{"compound": "LaRhGeO", "space_group": "No. 129", "method": "r2SCAN", "average partial charge on lanthanum by Bader partitioning [e]": 2.00, "average partial charge on rhodium by Bader partitioning [e]": -0.56, "average partial charge on germanium by Bader partitioning [e]": -0.09, "average partial charge on oxygen by Bader partitioning [e]": -1.35}
{"compound": "ordered Mg0.75Cd0.25O", "space_group": "No. 65", "method": "r2SCAN", "average partial charge on magnesium by Bader partitioning [e]": 1.75, "average partial charge on cadmium by Bader partitioning [e]": 1.21, "average partial charge on oxygen by Bader partitioning [e]": -1.61}